| Crystal | Symmetry | Case | Method | Result |
|---|---|---|---|---|
| BiTaO₄ | P1̄, no. 2 | Cr substitutional on Bi (Cr_Bi) (site 1 of 2), 1 out of 4 | r²SCAN+rVV10 | net spin magnetic moment per cell 3 μ_B |
| Sc₄Au₃Sn(101̄0) slab | R3̄m, no. 166 | 5.6 Å thick film | HSE06 | calculated band-gap energy 0.0 eV |